Formula	Method	Result
gas-phase oxidative addition of CH3CH2I to PtCl2(CO) to form Pt(C2H5)Cl2I(CO)	ωB97X-D3(BJ)	q_Hirshfeld(Pt) in the first reactant 0.41 e; separation between the C and I atoms of the second reactant's reacting bond 2.13 Å; MBO of the reacting C–I bond in reactant 2 1.03; partial atomic charge (Hirshfeld) on the reacting carbon of the second reactant -0.08 e
the gas-phase oxygen transfer PtCl2(CO) + N2O → PtOCl2(CO) + N2	ωB97X-D3(BJ)	q_Hirshfeld(Pt) in the first reactant 0.41 e; separation between the N and O atoms of the second reactant's reacting bond 1.18 Å; MBO of the reacting N–O bond in reactant 2 1.74; partial atomic charge (Hirshfeld) on the reacting nitrogen of the second reactant 0.22 e
gas-phase oxidative addition of HCl to Pt(CH3)2 to form PtH(CH3)2Cl	ωB97X-D3(BJ)	q_Hirshfeld(Pt) in the first reactant 0.17 e; separation between the Cl and H atoms of the second reactant's reacting bond 1.28 Å; MBO of the reacting Cl–H bond in reactant 2 0.99; charge on the chlorine centre in the second reactant by Hirshfeld partitioning -0.13 e
the gas-phase oxidative addition Pt(PF3)3 + HCl → PtHCl(PF3)3	ωB97X-D3(BJ)	q_Hirshfeld(Pt) in the first reactant -0.03 e; separation between the Cl and H atoms of the second reactant's reacting bond 1.28 Å; MBO of the reacting Cl–H bond in reactant 2 0.99; charge on the chlorine centre in the second reactant by Hirshfeld partitioning -0.13 e